Calculated properties

orthorhombic Hf3Fe4P4 [Immm]
functional: r²SCAN
average QTAIM charge of Hf: 1.67 e
average QTAIM charge of Fe: 0.19 e
average QTAIM charge of P: -1.44 e

trigonal Sr3Ga2TaO9 [P-3m1]
functional: r²SCAN
average QTAIM charge of Sr: 1.64 e
average QTAIM charge of Ga: 2.03 e
average QTAIM charge of Ta: 2.98 e
average QTAIM charge of O: -1.33 e

orthorhombic YMg14Cu [Amm2]
functional: r²SCAN
average QTAIM charge of Cu: -3.43 e

orthorhombic NbRu6In5 [Cmmm]
functional: r²SCAN
average QTAIM charge of Nb: 1.37 e
average QTAIM charge of Ru: -0.68 e
average QTAIM charge of In: 0.54 e

Rb2KCrBr6 [P21/c]
functional: r2SCAN+U+rVV10
average QTAIM charge of Rb: 0.86 e
average QTAIM charge of K: 0.83 e
average QTAIM charge of Cr: 1.52 e
average QTAIM charge of Br: -0.68 e

orthorhombic HfTaCo2 [Cmcm]
functional: r²SCAN
average QTAIM charge of Hf: 1.41 e
average QTAIM charge of Ta: 0.73 e
average QTAIM charge of Co: -1.07 e

tetragonal SrHgZn2F8 [I-4]
functional: r²SCAN
average QTAIM charge of Sr: 1.73 e
average QTAIM charge of Hg: 1.40 e
average QTAIM charge of Zn: 1.49 e
average QTAIM charge of F: -0.76 e

BiCrSnO6 [P42nm]
functional: r2SCAN+U
average QTAIM charge of Bi: 2.65 e
average QTAIM charge of Cr: 1.95 e
average QTAIM charge of Sn: 2.61 e
average QTAIM charge of O: -1.20 e

KLiLaTe4 [P4/nmm]
functional: r2SCAN+rVV10
average QTAIM charge of K: 0.79 e
average QTAIM charge of Li: 0.87 e
average QTAIM charge of La: 1.69 e
average QTAIM charge of Te: -0.84 e

rhombohedral Ca2NiPd3 [R-3m]
functional: r²SCAN
average QTAIM charge of Ca: 1.35 e
average QTAIM charge of Ni: -0.29 e
average QTAIM charge of Pd: -0.80 e

orthorhombic SrCaMgAs2 [Cmc21]
functional: r2SCAN+rVV10
average QTAIM charge of Sr: 1.44 e
average QTAIM charge of Ca: 1.39 e
average QTAIM charge of Mg: 1.56 e
average QTAIM charge of As: -2.19 e

Gd2ICl5 [Pm]
functional: r2SCAN+rVV10
average QTAIM charge of Gd: 2.08 e
average QTAIM charge of I: -0.57 e
average QTAIM charge of Cl: -0.72 e